Relaxed structures from a DFT study of these cases:
- a 2-atom Re cluster on bare AlN(10-10)
- a single Re adatom on bare AlN(10-10)
- a 3-atom Re cluster on bare AlN(10-10)
- a 4-atom Re cluster on bare AlN(10-10)
- a 5-atom Re cluster on bare AlN(10-10)
- a 6-atom Re cluster on bare AlN(10-10)

They can include metastable forms and reference structures, such as a clean host or a free molecule. Learned potentials proposed many of the starting structures, and made any amorphous part.

A slab (Al48N48Re5, net moment 1 μB), relaxed in r2SCAN+rVV10 with the first 48 atoms held:
101
Lattice="10.556 0 0 -4.6852 8.7729 0 0 0 27.4" pbc="T T F"
N 8.3 0.931 2
N 0.482 2.393 2
N 3.22 3.856 2
N 5.958 5.318 2
N -1.861 6.78 2
N 0.877 8.242 2
Al 1.306 0.851 2.201
Al 4.044 2.313 2.201
Al 6.782 3.775 2.201
Al -1.037 5.237 2.201
Al 1.701 6.699 2.201
Al 4.439 8.161 2.201
Al 6.656 0.716 2.763
N 3.024 0.928 2.84
Al -1.162 2.178 2.763
N 5.762 2.39 2.84
Al 1.576 3.64 2.763
N -2.057 3.853 2.84
Al 4.313 5.102 2.763
N 0.681 5.315 2.84
Al -3.505 6.564 2.763
N 3.419 6.777 2.84
Al -0.767 8.026 2.763
N -4.399 8.239 2.84
N 6.92 0.221 4.64
N -0.898 1.683 4.64
N 1.84 3.146 4.64
N 4.577 4.608 4.64
N -3.241 6.07 4.64
N -0.503 7.532 4.64
Al -0.01 0.019 4.68
Al 2.728 1.482 4.68
Al 5.466 2.944 4.68
Al -2.352 4.406 4.68
Al 0.386 5.868 4.68
Al 3.124 7.33 4.68
Al 5.277 0.003 5.512
N 1.644 0.218 5.535
Al 8.015 1.465 5.512
N 4.381 1.681 5.535
Al 0.197 2.927 5.512
N 7.119 3.143 5.535
Al 2.935 4.389 5.512
N -0.699 4.605 5.535
Al 5.672 5.852 5.512
N 2.039 6.067 5.535
Al -2.146 7.314 5.512
N 4.776 7.529 5.535
N 8.305 0.955 7.28
N 0.491 2.42 7.316
N 3.216 3.883 7.335
N 5.944 5.336 7.328
Al 1.77 6.58 7.349
N -1.891 6.789 7.322
Al 4.5 8.038 7.35
N 0.85 8.248 7.28
Al 1.37 0.73 7.356
Al 4.101 2.213 7.351
Al 6.837 3.674 7.351
Al -0.979 5.122 7.359
Al 6.618 0.779 8.072
Al -1.175 2.222 8.148
Al 1.58 3.662 8.202
Al 4.325 5.116 8.231
N 0.686 5.327 8.247
Al 7.022 6.566 8.231
Al -0.799 8.057 8.156
N 6.145 8.241 8.232
N 3.02 0.971 8.251
N 5.733 2.445 8.253
N 8.469 3.882 8.252
N 3.419 6.77 8.254
N 6.92 0.199 9.751
N -0.833 1.665 9.906
N -0.529 7.473 9.928
Al 0.05 0.007 10.065
Al 2.776 1.439 10.139
N 1.886 3.149 10.086
Al 8.2 4.359 10.147
N 4.594 4.601 10.087
Al 0.346 5.818 10.086
N 7.271 6.036 10.088
Al 3.124 7.356 10.062
Al 5.501 2.891 10.158
Al 8.033 1.379 10.635
Al 0.13 3.008 10.679
Al -2.199 7.403 10.692
Al 0.642 8.728 10.652
Al 2.894 4.534 10.765
N 1.672 0.195 10.882
N -0.695 4.56 10.89
N 4.438 1.587 11.005
N 7.181 3.024 10.989
Al 5.612 5.932 11.045
N 1.994 6.105 11.016
N 4.759 7.617 10.977
Re 1.733 7.573 12.618
Re 3.734 8.623 12.605
Re 5.185 0.897 13
Re 7.376 2.061 12.985
Re 6.731 0.652 14.659

A slab (Al48N48Re5, net moment 1 μB), relaxed in r2SCAN+rVV10 with the first 48 atoms held:
101
Lattice="10.556 0 0 -4.6852 8.7729 0 0 0 27.4" pbc="T T F"
N 8.3 0.931 2
N 0.482 2.393 2
N 3.22 3.856 2
N 5.958 5.318 2
N -1.861 6.78 2
N 0.877 8.242 2
Al 1.306 0.851 2.201
Al 4.044 2.313 2.201
Al 6.782 3.775 2.201
Al -1.037 5.237 2.201
Al 1.701 6.699 2.201
Al 4.439 8.161 2.201
Al 6.656 0.716 2.763
N 3.024 0.928 2.84
Al -1.162 2.178 2.763
N 5.762 2.39 2.84
Al 1.576 3.64 2.763
N -2.057 3.853 2.84
Al 4.313 5.102 2.763
N 0.681 5.315 2.84
Al -3.505 6.564 2.763
N 3.419 6.777 2.84
Al -0.767 8.026 2.763
N -4.399 8.239 2.84
N 6.92 0.221 4.64
N -0.898 1.683 4.64
N 1.84 3.146 4.64
N 4.577 4.608 4.64
N -3.241 6.07 4.64
N -0.503 7.532 4.64
Al -0.01 0.019 4.68
Al 2.728 1.482 4.68
Al 5.466 2.944 4.68
Al -2.352 4.406 4.68
Al 0.386 5.868 4.68
Al 3.124 7.33 4.68
Al 5.277 0.003 5.512
N 1.644 0.218 5.535
Al 8.015 1.465 5.512
N 4.381 1.681 5.535
Al 0.197 2.927 5.512
N 7.119 3.143 5.535
Al 2.935 4.389 5.512
N -0.699 4.605 5.535
Al 5.672 5.852 5.512
N 2.039 6.067 5.535
Al -2.146 7.314 5.512
N 4.776 7.529 5.535
N 8.302 0.952 7.28
N 0.483 2.414 7.315
N 3.211 3.878 7.335
N 5.944 5.338 7.335
N -1.878 6.791 7.315
N 0.858 8.252 7.28
Al 1.369 0.731 7.357
Al 4.101 2.207 7.351
Al 6.837 3.668 7.35
Al -0.972 5.118 7.357
Al 1.773 6.585 7.357
Al 4.494 8.038 7.357
Al 6.623 0.778 8.091
N 3.017 0.967 8.244
Al -1.182 2.213 8.156
N 5.731 2.447 8.248
Al 1.567 3.656 8.199
N 8.47 3.88 8.244
Al 4.306 5.115 8.209
N 0.688 5.325 8.241
Al -3.513 6.58 8.199
Al -0.785 8.063 8.157
N 6.144 8.238 8.241
N 3.42 6.776 8.279
N 6.92 0.221 9.777
N -0.849 1.661 9.917
N -0.512 7.48 9.918
Al 0.048 0.022 10.084
Al 2.781 1.437 10.136
N 1.869 3.131 10.07
Al 8.211 4.337 10.136
N 4.588 4.588 10.097
Al 0.352 5.822 10.084
N 7.31 6.037 10.07
Al 3.097 7.378 10.127
Al 5.508 2.865 10.159
Al 8.021 1.402 10.705
Al 0.121 3.001 10.692
Al 2.864 4.515 10.739
Al 5.607 5.98 10.737
Al -2.164 7.418 10.693
Al 0.64 8.737 10.706
N 1.676 0.19 10.881
N -0.693 4.562 10.88
N 4.424 1.605 10.992
N 7.159 3.064 10.994
N 1.995 6.076 11.005
N 4.792 7.571 11.006
Re 1.735 7.537 12.668
Re 3.726 8.597 12.666
Re 5.179 0.832 13.052
Re 7.377 2.005 13.052
Re 6.753 0.53 14.702

A slab (Al48N48Re5), relaxed in PBEsol with the first 48 atoms held:
101
Lattice="10.556 0 0 -4.6852 8.7729 0 0 0 27.4" pbc="T T F"
N 8.3 0.931 2
N 0.482 2.393 2
N 3.22 3.856 2
N 5.958 5.318 2
N -1.861 6.78 2
N 0.877 8.242 2
Al 1.306 0.851 2.201
Al 4.044 2.313 2.201
Al 6.782 3.775 2.201
Al -1.037 5.237 2.201
Al 1.701 6.699 2.201
Al 4.439 8.161 2.201
Al 6.656 0.716 2.763
N 3.024 0.928 2.84
Al -1.162 2.178 2.763
N 5.762 2.39 2.84
Al 1.576 3.64 2.763
N -2.057 3.853 2.84
Al 4.313 5.102 2.763
N 0.681 5.315 2.84
Al -3.505 6.564 2.763
N 3.419 6.777 2.84
Al -0.767 8.026 2.763
N -4.399 8.239 2.84
N 6.92 0.221 4.64
N -0.898 1.683 4.64
N 1.84 3.146 4.64
N 4.577 4.608 4.64
N -3.241 6.07 4.64
N -0.503 7.532 4.64
Al -0.01 0.019 4.68
Al 2.728 1.482 4.68
Al 5.466 2.944 4.68
Al -2.352 4.406 4.68
Al 0.386 5.868 4.68
Al 3.124 7.33 4.68
Al 5.277 0.003 5.512
N 1.644 0.218 5.535
Al 8.015 1.465 5.512
N 4.381 1.681 5.535
Al 0.197 2.927 5.512
N 7.119 3.143 5.535
Al 2.935 4.389 5.512
N -0.699 4.605 5.535
Al 5.672 5.852 5.512
N 2.039 6.067 5.535
Al -2.146 7.314 5.512
N 4.776 7.529 5.535
Al 1.362 0.74 7.347
N 8.283 0.945 7.305
N 0.48 2.415 7.305
Al 6.823 3.663 7.322
Al -0.967 5.14 7.322
N 5.941 5.341 7.324
N -1.871 6.806 7.324
Al 4.5 8.053 7.348
Al 4.094 2.193 7.356
N 3.204 3.88 7.352
Al 1.773 6.591 7.355
N 0.865 8.27 7.353
Al 6.671 0.745 8.24
Al -1.174 2.201 8.166
N 5.75 2.412 8.231
Al 1.543 3.643 8.239
N -2.07 3.876 8.153
Al 4.309 5.143 8.23
N 0.67 5.336 8.228
Al -3.524 6.598 8.209
Al -0.799 8.052 8.23
N -4.408 8.257 8.238
N 2.99 0.951 8.267
N 3.418 6.818 8.265
N -0.873 1.636 9.889
Al -2.358 4.42 9.907
Al 5.415 2.901 10.045
Al 0.449 5.885 10.044
N 7.309 6.076 9.993
N 6.982 0.221 10.089
Al 2.755 1.441 10.127
N 1.807 3.093 10.089
N 4.586 4.604 10.059
Al 3.14 7.286 10.123
N -0.505 7.522 10.061
Al -4.669 8.746 10.056
Al 5.249 0.109 10.703
Al 2.863 4.472 10.702
N 7.134 3.118 10.768
N -0.686 4.581 10.759
N 4.398 1.66 10.918
N 2.047 6.042 10.915
N 1.685 0.143 11.037
Al 8.152 1.484 10.986
Al 0.104 2.834 10.977
Al 5.754 5.767 11.047
Al -2.124 7.197 11.035
N 4.813 7.455 11.031
Re 7.256 3.823 12.581
Re -1.335 4.818 12.595
Re 0.758 0.845 12.716
Re 4.749 8.595 12.714
Re -1.261 2.39 13.216

A slab (Al48N48Re5), relaxed in rev-vdW-DF2 with the first 48 atoms held:
101
Lattice="10.556 0 0 -4.6852 8.7729 0 0 0 27.4" pbc="T T F"
N 8.3 0.931 2
N 0.482 2.393 2
N 3.22 3.856 2
N 5.958 5.318 2
N -1.861 6.78 2
N 0.877 8.242 2
Al 1.306 0.851 2.201
Al 4.044 2.313 2.201
Al 6.782 3.775 2.201
Al -1.037 5.237 2.201
Al 1.701 6.699 2.201
Al 4.439 8.161 2.201
Al 6.656 0.716 2.763
N 3.024 0.928 2.84
Al -1.162 2.178 2.763
N 5.762 2.39 2.84
Al 1.576 3.64 2.763
N -2.057 3.853 2.84
Al 4.313 5.102 2.763
N 0.681 5.315 2.84
Al -3.505 6.564 2.763
N 3.419 6.777 2.84
Al -0.767 8.026 2.763
N -4.399 8.239 2.84
N 6.92 0.221 4.64
N -0.898 1.683 4.64
N 1.84 3.146 4.64
N 4.577 4.608 4.64
N -3.241 6.07 4.64
N -0.503 7.532 4.64
Al -0.01 0.019 4.68
Al 2.728 1.482 4.68
Al 5.466 2.944 4.68
Al -2.352 4.406 4.68
Al 0.386 5.868 4.68
Al 3.124 7.33 4.68
Al 5.277 0.003 5.512
N 1.644 0.218 5.535
Al 8.015 1.465 5.512
N 4.381 1.681 5.535
Al 0.197 2.927 5.512
N 7.119 3.143 5.535
Al 2.935 4.389 5.512
N -0.699 4.605 5.535
Al 5.672 5.852 5.512
N 2.039 6.067 5.535
Al -2.146 7.314 5.512
N 4.776 7.529 5.535
N 8.284 0.945 7.312
N 0.479 2.415 7.313
Al 6.825 3.663 7.329
Al -0.967 5.137 7.33
N 5.94 5.34 7.329
N -1.871 6.805 7.33
Al 1.364 0.74 7.353
Al 4.095 2.193 7.363
N 3.204 3.88 7.356
Al 1.772 6.59 7.361
Al 4.499 8.052 7.353
N 0.866 8.27 7.357
Al -1.174 2.198 8.183
N 5.752 2.413 8.245
Al 1.545 3.644 8.25
N 8.486 3.874 8.169
Al 4.309 5.142 8.242
N 0.67 5.337 8.24
Al -3.524 6.596 8.221
Al -0.798 8.052 8.241
N -4.408 8.257 8.246
Al 6.67 0.745 8.251
N 2.991 0.951 8.28
N 3.417 6.817 8.276
N -0.876 1.64 9.917
Al -2.356 4.415 9.928
N 7.308 6.074 10.01
N 6.978 0.224 10.105
Al 2.754 1.442 10.146
Al 5.421 2.902 10.067
N 1.81 3.095 10.105
N 4.586 4.603 10.074
Al 0.444 5.878 10.063
Al 3.137 7.288 10.137
N -0.503 7.521 10.077
Al -4.667 8.749 10.065
Al 5.25 0.105 10.74
Al 2.867 4.469 10.739
N 7.137 3.12 10.81
N -0.69 4.58 10.788
N 4.398 1.66 10.937
N 2.046 6.042 10.932
Al 8.149 1.48 11.019
Al 0.106 2.843 10.996
Al -2.127 7.205 11.047
N 4.812 7.464 11.039
N 1.678 0.146 11.053
Al 5.748 5.77 11.074
Re 7.214 3.874 12.624
Re -1.342 4.821 12.653
Re 0.747 0.863 12.761
Re 4.743 8.574 12.755
Re -1.25 2.405 13.277

A slab (Al48N48Re5, net moment 1 μB), relaxed in PBEsol with the first 48 atoms held:
101
Lattice="10.556 0 0 -4.6852 8.7729 0 0 0 27.4" pbc="T T F"
N 8.3 0.931 2
N 0.482 2.393 2
N 3.22 3.856 2
N 5.958 5.318 2
N -1.861 6.78 2
N 0.877 8.242 2
Al 1.306 0.851 2.201
Al 4.044 2.313 2.201
Al 6.782 3.775 2.201
Al -1.037 5.237 2.201
Al 1.701 6.699 2.201
Al 4.439 8.161 2.201
Al 6.656 0.716 2.763
N 3.024 0.928 2.84
Al -1.162 2.178 2.763
N 5.762 2.39 2.84
Al 1.576 3.64 2.763
N -2.057 3.853 2.84
Al 4.313 5.102 2.763
N 0.681 5.315 2.84
Al -3.505 6.564 2.763
N 3.419 6.777 2.84
Al -0.767 8.026 2.763
N -4.399 8.239 2.84
N 6.92 0.221 4.64
N -0.898 1.683 4.64
N 1.84 3.146 4.64
N 4.577 4.608 4.64
N -3.241 6.07 4.64
N -0.503 7.532 4.64
Al -0.01 0.019 4.68
Al 2.728 1.482 4.68
Al 5.466 2.944 4.68
Al -2.352 4.406 4.68
Al 0.386 5.868 4.68
Al 3.124 7.33 4.68
Al 5.277 0.003 5.512
N 1.644 0.218 5.535
Al 8.015 1.465 5.512
N 4.381 1.681 5.535
Al 0.197 2.927 5.512
N 7.119 3.143 5.535
Al 2.935 4.389 5.512
N -0.699 4.605 5.535
Al 5.672 5.852 5.512
N 2.039 6.067 5.535
Al -2.146 7.314 5.512
N 4.776 7.529 5.535
N 8.307 0.955 7.283
N 0.492 2.42 7.321
N 3.215 3.883 7.338
N 5.943 5.337 7.333
N -1.892 6.787 7.325
N 0.85 8.247 7.284
Al 1.371 0.729 7.363
Al 4.101 2.213 7.357
Al 6.836 3.673 7.357
Al -0.976 5.119 7.366
Al 1.772 6.578 7.358
Al 4.5 8.034 7.358
Al 6.619 0.78 8.075
Al -1.174 2.221 8.156
Al 1.582 3.658 8.22
Al 4.323 5.11 8.242
Al 7.026 6.564 8.242
Al -0.798 8.056 8.163
N 6.146 8.239 8.246
N 3.02 0.973 8.267
N 5.732 2.448 8.271
N 8.466 3.883 8.268
N 0.688 5.325 8.26
N 3.419 6.77 8.275
N 6.92 0.204 9.76
N -0.831 1.663 9.915
N -0.528 7.469 9.932
Al 0.055 0.006 10.082
N 1.889 3.148 10.105
N 4.598 4.594 10.102
Al 0.347 5.812 10.101
N 7.272 6.031 10.109
Al 3.12 7.357 10.091
Al 2.78 1.437 10.158
Al 5.507 2.88 10.182
Al 8.203 4.351 10.165
Al 8.039 1.376 10.658
Al 0.129 3.004 10.705
Al -2.191 7.404 10.715
Al 0.646 8.717 10.67
Al 2.898 4.529 10.809
N 1.671 0.198 10.915
N -0.697 4.563 10.925
N 4.438 1.584 11.047
N 7.18 3.029 11.038
Al 5.606 5.931 11.025
N 4.767 7.613 11.015
N 1.987 6.104 11.052
Re 1.736 7.549 12.623
Re 3.741 8.605 12.617
Re 5.194 0.878 13.008
Re 7.387 2.033 13
Re 6.742 0.601 14.667

A slab (Al48N48Re5, net moment 1 μB), relaxed in rev-vdW-DF2 with the first 48 atoms held:
101
Lattice="10.556 0 0 -4.6852 8.7729 0 0 0 27.4" pbc="T T F"
N 8.3 0.931 2
N 0.482 2.393 2
N 3.22 3.856 2
N 5.958 5.318 2
N -1.861 6.78 2
N 0.877 8.242 2
Al 1.306 0.851 2.201
Al 4.044 2.313 2.201
Al 6.782 3.775 2.201
Al -1.037 5.237 2.201
Al 1.701 6.699 2.201
Al 4.439 8.161 2.201
Al 6.656 0.716 2.763
N 3.024 0.928 2.84
Al -1.162 2.178 2.763
N 5.762 2.39 2.84
Al 1.576 3.64 2.763
N -2.057 3.853 2.84
Al 4.313 5.102 2.763
N 0.681 5.315 2.84
Al -3.505 6.564 2.763
N 3.419 6.777 2.84
Al -0.767 8.026 2.763
N -4.399 8.239 2.84
N 6.92 0.221 4.64
N -0.898 1.683 4.64
N 1.84 3.146 4.64
N 4.577 4.608 4.64
N -3.241 6.07 4.64
N -0.503 7.532 4.64
Al -0.01 0.019 4.68
Al 2.728 1.482 4.68
Al 5.466 2.944 4.68
Al -2.352 4.406 4.68
Al 0.386 5.868 4.68
Al 3.124 7.33 4.68
Al 5.277 0.003 5.512
N 1.644 0.218 5.535
Al 8.015 1.465 5.512
N 4.381 1.681 5.535
Al 0.197 2.927 5.512
N 7.119 3.143 5.535
Al 2.935 4.389 5.512
N -0.699 4.605 5.535
Al 5.672 5.852 5.512
N 2.039 6.067 5.535
Al -2.146 7.314 5.512
N 4.776 7.529 5.535
N 8.305 0.955 7.29
N 0.491 2.421 7.327
N 3.215 3.883 7.345
N 5.944 5.337 7.339
N -1.891 6.789 7.332
N 0.85 8.249 7.291
Al 1.372 0.729 7.369
Al 4.101 2.21 7.363
Al 6.837 3.671 7.363
Al -0.976 5.12 7.371
Al 1.771 6.578 7.362
Al 4.501 8.035 7.362
Al 6.621 0.776 8.097
Al -1.174 2.22 8.173
Al 1.581 3.659 8.231
Al -0.797 8.055 8.18
N 3.018 0.972 8.278
N 5.733 2.445 8.279
N 8.468 3.883 8.278
Al 4.322 5.11 8.253
N 0.687 5.327 8.271
Al 7.027 6.565 8.254
N 3.419 6.771 8.278
N 6.146 8.241 8.258
N 6.922 0.201 9.788
N -0.834 1.663 9.939
N -0.527 7.471 9.957
Al 0.052 0.004 10.1
N 1.889 3.149 10.123
N 4.597 4.598 10.12
Al 0.351 5.813 10.117
N 7.271 6.032 10.125
Al 3.124 7.351 10.095
Al 2.778 1.438 10.175
Al 5.505 2.884 10.193
Al 8.203 4.352 10.181
Al 8.036 1.378 10.692
Al 0.133 2.999 10.741
Al 0.646 8.719 10.706
Al -2.189 7.399 10.751
N 1.67 0.195 10.933
Al 2.901 4.521 10.85
N -0.695 4.563 10.941
N 7.178 3.03 11.044
N 4.762 7.609 11.03
N 4.439 1.587 11.056
Al 5.612 5.927 11.056
N 1.994 6.109 11.063
Re 1.73 7.553 12.674
Re 3.744 8.613 12.665
Re 5.178 0.897 13.061
Re 7.387 2.058 13.053
Re 6.724 0.636 14.736

A slab (Al48N48Re6, net moment 2 μB), relaxed in r2SCAN+rVV10 with the first 48 atoms held:
102
Lattice="10.556 0 0 -4.6852 8.7729 0 0 0 27.4" pbc="T T F"
N 8.3 0.931 2
N 0.482 2.393 2
N 3.22 3.856 2
N 5.958 5.318 2
N -1.861 6.78 2
N 0.877 8.242 2
Al 1.306 0.851 2.201
Al 4.044 2.313 2.201
Al 6.782 3.775 2.201
Al -1.037 5.237 2.201
Al 1.701 6.699 2.201
Al 4.439 8.161 2.201
Al 6.656 0.716 2.763
N 3.024 0.928 2.84
Al -1.162 2.178 2.763
N 5.762 2.39 2.84
Al 1.576 3.64 2.763
N -2.057 3.853 2.84
Al 4.313 5.102 2.763
N 0.681 5.315 2.84
Al -3.505 6.564 2.763
N 3.419 6.777 2.84
Al -0.767 8.026 2.763
N -4.399 8.239 2.84
N 6.92 0.221 4.64
N -0.898 1.683 4.64
N 1.84 3.146 4.64
N 4.577 4.608 4.64
N -3.241 6.07 4.64
N -0.503 7.532 4.64
Al -0.01 0.019 4.68
Al 2.728 1.482 4.68
Al 5.466 2.944 4.68
Al -2.352 4.406 4.68
Al 0.386 5.868 4.68
Al 3.124 7.33 4.68
Al 5.277 0.003 5.512
N 1.644 0.218 5.535
Al 8.015 1.465 5.512
N 4.381 1.681 5.535
Al 0.197 2.927 5.512
N 7.119 3.143 5.535
Al 2.935 4.389 5.512
N -0.699 4.605 5.535
Al 5.672 5.852 5.512
N 2.039 6.067 5.535
Al -2.146 7.314 5.512
N 4.776 7.529 5.535
Al 1.348 0.74 7.311
N 8.29 0.954 7.337
Al 4.111 2.215 7.313
N 0.469 2.421 7.322
Al 6.85 3.668 7.343
N 3.203 3.88 7.323
Al -0.975 5.13 7.345
N 5.944 5.343 7.342
Al 1.758 6.591 7.344
N -1.871 6.795 7.314
Al 4.488 8.042 7.348
N 0.87 8.259 7.31
N 3.011 0.946 8.124
Al 6.629 0.727 8.209
Al -1.166 2.218 8.214
N 5.751 2.413 8.205
Al 1.552 3.683 8.215
N -2.059 3.887 8.243
Al 4.279 5.125 8.219
N 0.67 5.345 8.243
Al -3.498 6.595 8.216
Al -0.776 8.049 8.19
N -4.411 8.261 8.211
N 3.388 6.794 8.253
Al 2.706 1.509 9.858
N 6.915 0.17 10.032
N -0.893 1.675 10.035
Al 5.512 2.957 10.019
N 1.823 3.158 9.997
N 4.577 4.6 10.038
N -0.471 7.501 9.956
Al 5.822 8.757 10.025
Al 8.201 4.348 10.089
Al 0.417 5.825 10.063
N -3.194 6.051 10.054
Al 3.168 7.291 10.108
N 1.691 0.192 10.686
Al 7.949 1.538 10.688
N 4.356 1.649 10.675
Al 5.64 5.95 10.686
N 7.119 3.098 10.87
Al -2.077 7.325 10.924
N 4.811 7.507 10.878
Al 0.562 8.754 10.931
Al 0.26 2.832 11.031
N -0.685 4.533 10.964
N 2.1 5.992 11.033
Al 2.991 4.237 11.069
Re 3.769 1.903 12.544
Re 1.815 0.793 12.553
Re 1.204 6.611 12.713
Re -0.704 5.442 12.774
Re 5.273 0.076 13.512
Re -1.395 7.696 13.465

A slab (Al48N48Re6, net moment 2 μB), relaxed in r2SCAN+rVV10 with the first 48 atoms held:
102
Lattice="10.556 0 0 -4.6852 8.7729 0 0 0 27.4" pbc="T T F"
N 8.3 0.931 2
N 0.482 2.393 2
N 3.22 3.856 2
N 5.958 5.318 2
N -1.861 6.78 2
N 0.877 8.242 2
Al 1.306 0.851 2.201
Al 4.044 2.313 2.201
Al 6.782 3.775 2.201
Al -1.037 5.237 2.201
Al 1.701 6.699 2.201
Al 4.439 8.161 2.201
Al 6.656 0.716 2.763
N 3.024 0.928 2.84
Al -1.162 2.178 2.763
N 5.762 2.39 2.84
Al 1.576 3.64 2.763
N -2.057 3.853 2.84
Al 4.313 5.102 2.763
N 0.681 5.315 2.84
Al -3.505 6.564 2.763
N 3.419 6.777 2.84
Al -0.767 8.026 2.763
N -4.399 8.239 2.84
N 6.92 0.221 4.64
N -0.898 1.683 4.64
N 1.84 3.146 4.64
N 4.577 4.608 4.64
N -3.241 6.07 4.64
N -0.503 7.532 4.64
Al -0.01 0.019 4.68
Al 2.728 1.482 4.68
Al 5.466 2.944 4.68
Al -2.352 4.406 4.68
Al 0.386 5.868 4.68
Al 3.124 7.33 4.68
Al 5.277 0.003 5.512
N 1.644 0.218 5.535
Al 8.015 1.465 5.512
N 4.381 1.681 5.535
Al 0.197 2.927 5.512
N 7.119 3.143 5.535
Al 2.935 4.389 5.512
N -0.699 4.605 5.535
Al 5.672 5.852 5.512
N 2.039 6.067 5.535
Al -2.146 7.314 5.512
N 4.776 7.529 5.535
Al 1.352 0.744 7.332
N 8.287 0.938 7.319
Al 4.111 2.196 7.345
N 0.465 2.414 7.295
Al 6.826 3.662 7.338
N 3.218 3.873 7.312
Al -0.981 5.128 7.321
N 5.933 5.346 7.345
Al 1.774 6.609 7.331
N -1.868 6.798 7.317
N 0.875 8.278 7.343
Al 4.5 8.04 7.358
Al 6.669 0.759 8.246
N 2.998 0.934 8.209
Al 9.373 2.208 8.181
N 5.747 2.413 8.236
Al 1.559 3.665 8.16
N -2.072 3.884 8.182
Al 4.28 5.113 8.233
N 0.68 5.35 8.179
Al -3.505 6.601 8.209
Al -0.792 8.053 8.191
N -4.399 8.261 8.238
N 3.393 6.798 8.274
N -0.885 1.661 9.933
N 1.835 3.115 9.909
Al 2.756 1.466 10.012
Al 8.149 4.343 9.993
Al 0.411 5.866 9.951
N -3.214 6.069 10.026
N -0.49 7.525 10.014
N 6.959 0.21 10.117
Al 5.513 2.912 10.112
N 4.565 4.572 10.072
Al 3.172 7.319 10.126
Al 5.84 8.757 10.065
Al 5.215 0.136 10.682
N -0.686 4.56 10.709
Al 5.639 5.922 10.7
Al 0.198 2.898 10.83
N 4.36 1.68 10.861
N 7.149 3.127 10.862
Al 2.921 4.228 10.928
N 2.044 5.992 10.935
N 4.813 7.486 10.914
N 1.685 0.176 10.989
Al 8.093 1.573 10.978
Al -2.097 7.246 11.032
Re 1.077 1.253 12.542
Re -0.782 5.227 12.567
Re 1.47 5.619 12.77
Re 9.498 1.108 13.322
Re 2.124 3.363 13.388
Re -0.254 3.275 13.785

A slab (Al48N48Re6, net moment 4 μB), relaxed in r2SCAN+rVV10 with the first 48 atoms held:
102
Lattice="10.556 0 0 -4.6852 8.7729 0 0 0 27.4" pbc="T T F"
N 8.3 0.931 2
N 0.482 2.393 2
N 3.22 3.856 2
N 5.958 5.318 2
N -1.861 6.78 2
N 0.877 8.242 2
Al 1.306 0.851 2.201
Al 4.044 2.313 2.201
Al 6.782 3.775 2.201
Al -1.037 5.237 2.201
Al 1.701 6.699 2.201
Al 4.439 8.161 2.201
Al 6.656 0.716 2.763
N 3.024 0.928 2.84
Al -1.162 2.178 2.763
N 5.762 2.39 2.84
Al 1.576 3.64 2.763
N -2.057 3.853 2.84
Al 4.313 5.102 2.763
N 0.681 5.315 2.84
Al -3.505 6.564 2.763
N 3.419 6.777 2.84
Al -0.767 8.026 2.763
N -4.399 8.239 2.84
N 6.92 0.221 4.64
N -0.898 1.683 4.64
N 1.84 3.146 4.64
N 4.577 4.608 4.64
N -3.241 6.07 4.64
N -0.503 7.532 4.64
Al -0.01 0.019 4.68
Al 2.728 1.482 4.68
Al 5.466 2.944 4.68
Al -2.352 4.406 4.68
Al 0.386 5.868 4.68
Al 3.124 7.33 4.68
Al 5.277 0.003 5.512
N 1.644 0.218 5.535
Al 8.015 1.465 5.512
N 4.381 1.681 5.535
Al 0.197 2.927 5.512
N 7.119 3.143 5.535
Al 2.935 4.389 5.512
N -0.699 4.605 5.535
Al 5.672 5.852 5.512
N 2.039 6.067 5.535
Al -2.146 7.314 5.512
N 4.776 7.529 5.535
Al 1.368 0.744 7.346
N 8.287 0.957 7.342
Al 4.1 2.204 7.345
N 0.473 2.409 7.315
Al 6.829 3.655 7.346
N 3.213 3.873 7.309
Al -0.996 5.127 7.311
N 5.947 5.341 7.335
Al 1.768 6.602 7.312
N -1.874 6.808 7.324
Al 4.507 8.056 7.343
N 0.861 8.266 7.324
N 0.668 5.333 8.122
Al 6.622 0.738 8.218
N 3.013 0.957 8.245
Al -1.155 2.209 8.217
Al 1.567 3.663 8.192
N 8.485 3.873 8.208
Al 4.286 5.115 8.206
Al -3.51 6.605 8.213
N 3.409 6.801 8.204
Al -0.79 8.07 8.218
N -4.402 8.274 8.243
N 5.731 2.406 8.252
Al 0.362 5.889 9.856
N 6.921 0.214 10.037
N 1.873 3.118 9.959
Al 8.158 4.367 10.017
N 4.576 4.557 10.023
N 7.317 6.06 10.033
Al 3.171 7.342 10.02
N -0.515 7.543 10.004
Al 2.759 1.443 10.063
N -0.85 1.667 10.058
Al 5.508 2.904 10.105
Al 5.859 8.736 10.089
Al 7.983 1.564 10.687
N -0.661 4.575 10.678
Al 5.603 5.924 10.689
N 2.01 6.04 10.677
Al 0.269 2.94 10.931
N 7.151 3.119 10.879
Al 2.918 4.366 10.94
N 4.778 7.485 10.87
N 1.658 0.151 10.972
N 4.44 1.606 11.036
Al -2.083 7.212 11.027
Al 0.654 8.63 11.068
Re -0.564 5.175 12.545
Re 1.422 6.226 12.554
Re 3.527 2.255 12.702
Re 1.63 1.07 12.775
Re 0.966 3.337 13.479
Re 2.983 4.503 13.538
